{"compound": "polar Pca2₁ HfO2 containing Sr on 3.12% of cation sites together with compensating O-site vacancies on 1.56% of O sites", "system": "(001) film, ε_xx = ε_yy = -1%, single SQS cell (Hf31SrO63)", "method": "r2SCAN+rVV10", "mean Bader net atomic charge on strontium [e]": 1.58, "mean Bader net atomic charge on hafnium [e]": 2.72, "mean Bader net atomic charge on oxygen [e]": -1.36}
{"compound": "polar Pca2₁ ZrO2 containing Sr on 3.12% of cation sites together with compensating O-site vacancies on 1.56% of O sites", "system": "film constrained in plane to the (111) net of the polar phase, biaxially strained by 0%, own lowest-energy orientation, alloy modeled by one Zr31SrO63 SQS", "method": "r2SCAN+rVV10", "mean Bader net atomic charge on strontium [e]": 1.59, "mean Bader net atomic charge on zirconium [e]": 2.69, "mean Bader net atomic charge on oxygen [e]": -1.35}